Computed values

[PBEsol] grain-boundary diffusion of F along the Σ11 (113)[1-10] symmetric tilt boundary of fcc Ir (remark: the same calculation in r2SCAN missed its lab check): migration barrier of the pair of substitutional F and a vacancy on Ir sites (along [1-10]) = 2.18 eV, migration barrier of the pair of substitutional F and a vacancy on Ir sites (along [33-2]) = 3.12 eV, migration barrier of the interstitial F (along [1-10]) = 0.34 eV, migration barrier of the interstitial F (along [33-2]) = 1.40 eV